Simulation summary

HfGa2-type Al2Ti, zinc incorporated on the aluminum sublattice (next to 6 Al and 6 Ti), 1 of 16 replaced
functional: DFT (PBE)
density of states within about 0.4 eV of the Fermi level: 0.468 states/eV per atom

orthorhombic Ta2NbGe6 (tantalum niobium germanide) [C222], tungsten incorporated on the tantalum sublattice, 1 of 8 replaced
functional: DFT (PBE)
lattice constant a: 5.000 Å
lattice constant b: 8.654 Å
lattice constant c: 6.798 Å
mean distance from the doped site to its 10 nearest neighbours: 2.793 Å
change in volume per atom: -0.485 %